ωB97X-D3(BJ) gives gaseous Hf(OSiH2OSiH2OH)(N(CH3)2)2Cp a dipole moment of 4.22 D.
a mean-field microkinetic model on r2SCAN+rVV10//rev-vdW-DF2 (worse than guessing on published processes) gives thermal ALD of TaSi2 on Si-terminated TaSi2(10-12) from TaI5, then SiH3Cl (doses: 10 Pa for 2 s then 100 Pa for 10 s, with 5 s purges) (remark: this model missed its lab check; growth from the precursor alone may be false; saturation is unsure, as dense layers rebuild the surface; no growth of TaSi2; that may be false, as this functional puts deposition too far uphill; the amount may depend on the film's assumed reach; the outcome rests on a by-product's vapour pressure, which is very unsure) a net Si growth per cycle (200 °C) of 0.00 atoms/nm² and a net Ta growth per cycle (200 °C) of 0.00 atoms/nm².
optB88-vdW//rev-vdW-DF2 predicts that the reaction CCHCHCHC* + O* → CCHCHCC* + OH* on Ir(211) (remark: not checked against measurements) has a reaction energy (each species adsorbed separately) of 0.36 eV.
scalar-relativistic Hartree-Fock gives a free pair of neutral lanthanum and thallium atoms (lowest electronic state found, relative to the separate atoms) (remark: not checked against measurements) an interaction energy (0.9 Å apart) of 601.2 eV, an interaction energy (1 Å apart) of 381.6 eV and an interaction energy (1.1 Å apart) of 246.9 eV.
PBEsol ΔSCF on r2SCAN+rVV10 geometries predicts that a surface O atom (bonded to 2 Al, and to Zr of the adsorbate; level with the adsorbate-free surface's top heavy atom; one of 2 alike) beside the adsorbed product of the step O-H* + O-ZrCl3* → (O)2ZrCl2* + HCl (earlier: ZrCl4 binds at O-H and loses Cl as HCl) on hydroxylated α-Al2O3(0001), with 15.3 bridging OH per nm² (coverage 0.73 per nm²) (remark: its lab check passed, but had no case like this; the product may have lower forms) has a core-level O 1s binding energy (from the vacuum level of the adsorbate-free surface, calibrated to one measured line) of 534.28 eV and a core-level O 1s binding-energy shift (relative to the substrate's own line) of -0.06 eV.
r²SCAN predicts that D022 TaPd3 (space group I4/mmm) (remark: not checked against measurements) has a share of the Fermi surface area (open sheets) of 88 % and a share of the Fermi surface area (closed hole pockets) of 12 %.
rev-vdW-DF2 predicts that the reaction Pt(MeCp)* → Pt* + (MeCp)* on Pt(111) (remark: this method puts whole depositions too far uphill) has a reaction energy (each species adsorbed separately) of 0.16 eV.
ωB97M-V//ωB97X-D3(BJ) predicts that the gas-phase dissociation SnCl3(OSiH3) → SnCl2(OSiH3) + Cl (remark: not checked against measurements) has a bond dissociation energy at 0 K of 3.60 eV.
ωB97M-V/C-PCM//B3LYP-D4 predicts that the aqueous reaction H15FSi10 (SMILES F[SiH]1[SiH]2[SiH2][SiH]3[SiH2][SiH]([SiH2]2)[SiH2][SiH]1[SiH2]3) + H2O2 → H15FOSi10 (SMILES F[SiH]1O[SiH]2[SiH2][SiH]3[SiH2][SiH]([SiH2]2)[SiH2][SiH]1[SiH2]3) + H2O (undissociated molecules at 1 mol/L in pure water, no explicit solvent) (remark: checked against only a few measurements) has a Gibbs energy of reaction at 25 °C of -502.4 kJ/mol.
RPBE on r2SCAN+rVV10 geometries gives one Cu atom on free-standing pristine monolayer GaSe (remark: the same calculation in r2SCAN+rVV10 missed its lab check) a binding energy (at its deepest site, against the free atom, positive if bound) of 0.75 eV and an energy relative to the free atom (at the transition state for passing through) of 0.09 eV.
r2SCAN ΔSCF on r2SCAN+rVV10 geometries predicts that a C atom (in C7H10Pt; bonded to 3 H and C) of reacted Pt(MeCp)Me3 (split into C7H10Pt (on Co) and 2 × CH3 (on Co)) on Co(0001) (clean surface) (coverage 1.19 per nm²) (remark: not checked against measurements; other products may be lower; the hole is probably overscreened in this small cell; a charge-transfer final state, so the main line may lie higher) has a core-level C 1s binding-energy shift (relative to C bonded to 3 H and C in gaseous Pt(MeCp)Me3, after adding the adsorbate-free surface's work function) of -0.62 eV and a final-state (screening) part of the C 1s shift (relative to C bonded to 3 H and C in gaseous Pt(MeCp)Me3, after adding the adsorbate-free surface's work function) of -1.66 eV.
B3LYP-D4/C-PCM with no outer waters gives the [TiOF3(OH)]²⁻ dianion in the aqueous phase (distorted square pyramidal, singlet) a highest harmonic wavenumber of 3814 cm-1.